Simulation summary

| crystal | system | theory | remark | result |
|---|---|---|---|---|
| step CH3OH* → CH2OH* + H* on COD-precovered Ru(0001) (1.3 COD/nm²) | 1.59 nm² cell, cod: 1,5-cyclooctadiene | harmonic transition-state theory on r2SCAN+rVV10//rev-vdW-DF2 | the same calculation in rev-vdW-DF2 missed its lab check on clean surfaces' barriers | log10 of the forward rate constant in s⁻¹ at 200 °C 5.3; log10 of the forward rate constant in s⁻¹ at 300 °C 6.4; log10 of the forward rate constant in s⁻¹ at 400 °C 7.3; log10 of the reverse rate constant in s⁻¹ at 300 °C, per site at unit coverages 3.3 |
| conversion of adsorbed NH3 and adsorbed fluorine into adsorbed NH2 and adsorbed HF on Hf/N-terminated HfN(100) | - | harmonic transition-state theory on r2SCAN+rVV10//rev-vdW-DF2 | the same calculation in rev-vdW-DF2 missed its lab check on barriers; freeing the products takes more than this barrier; the path's real top is probably higher; only an estimate, as no saddle converged; a reactant or product has no intact minimum | log10(kf/s⁻¹) at 200 °C, per site at unit coverages -4.9; log10(kf/s⁻¹) at 300 °C, per site at unit coverages -1.8; log10(kf/s⁻¹) at 400 °C, per site at unit coverages 0.3 |
| reaction Rh(acac)(cod)* + H* → Rh(cod)* + Hacac* on Rh(211) precovered with 11.2 H per nm² | 1.78 nm² cell, Hacac: acetylacetone (enol), acac: acetylacetonate, cod: 1,5-cyclooctadiene | harmonic transition-state theory on r2SCAN+rVV10//rev-vdW-DF2 | the same calculation in rev-vdW-DF2 missed its lab check on clean surfaces' barriers; the barrier may be too high, as the path starts above the reactants' lowest state; the barrier may be too low, as DFT didn't follow the whole path; DFT didn't follow the whole path; the slab's lower magnetic state isn't used; may be too fast, as any rise to the separated fragments isn't counted | log10(kf/s⁻¹) at 200 °C, per site at unit coverages -3.6; log10(kf/s⁻¹) at 300 °C, per site at unit coverages -0.7; log10(kf/s⁻¹) at 400 °C, per site at unit coverages 1.4 |
| H2O* + I* → HI* + OH* step on the (001) facet of the η2 phase of CuAl with Al/Cu termination, Miller indices referred to axes b < c < a | - | harmonic transition-state theory on RPBE//rev-vdW-DF2 | a lower minimum lies just before the saddle | log10(kf/s⁻¹) at 200 °C, per site at unit coverages 4.8; log10(kf/s⁻¹) at 300 °C, per site at unit coverages 6.4; log10(kf/s⁻¹) at 400 °C, per site at unit coverages 7.5 |
| the reaction Mo(C6H6)(CO)3* → Mo(C6H6)(CO)2* + CO* on Mo(110) precovered with 9.1 CO per nm² | 1.75 nm² cell | harmonic transition-state theory on optB88-vdW//rev-vdW-DF2 | the same calculation in rev-vdW-DF2 missed its lab check on clean surfaces' barriers; the barrier may be too high, as the path starts above the reactants' lowest state; may be too fast, as any rise to the separated fragments isn't counted | log10 of the forward rate constant in s⁻¹ at 200 °C -6.5; log10 of the forward rate constant in s⁻¹ at 300 °C -2.9; log10 of the forward rate constant in s⁻¹ at 400 °C -0.4 |
| the reaction CH3NCH* → CH3N* + CH* on Si/Ti-terminated Ti5Si3(0001) | - | harmonic transition-state theory on RPBE//rev-vdW-DF2 | the program warned about an electronic state | log10 of the forward rate constant in s⁻¹ at 200 °C 2.3; log10 of the forward rate constant in s⁻¹ at 300 °C 4.3; log10 of the forward rate constant in s⁻¹ at 400 °C 5.7; log10 of the reverse rate constant in s⁻¹ at 300 °C, per site at unit coverages -6.5 |
| elementary step NH3(ads) + F(ads) → NH2(ads) + HF(ads) on Si-terminated ZrSi2(021) with axes c < a < b | - | harmonic transition-state theory on rev-vdW-DF2 | this method missed its lab check on barriers | log10(kf/s⁻¹) at 200 °C, per site at unit coverages 2.4; log10(kf/s⁻¹) at 300 °C, per site at unit coverages 4.2; log10(kf/s⁻¹) at 400 °C, per site at unit coverages 5.4; log10 of the reverse rate constant in s⁻¹ at 300 °C, per site at unit coverages 7.8 |
| the reaction CCCHCHCHCO* → CHCHCHCC* + CO* on Ir(100) | - | harmonic transition-state theory on RPBE//rev-vdW-DF2 | - | log10 of the forward rate constant in s⁻¹ at 200 °C 13.0; log10 of the forward rate constant in s⁻¹ at 300 °C 13.1; log10 of the forward rate constant in s⁻¹ at 400 °C 13.1; log10 of the reverse rate constant in s⁻¹ at 300 °C, per site at unit coverages -0.7 |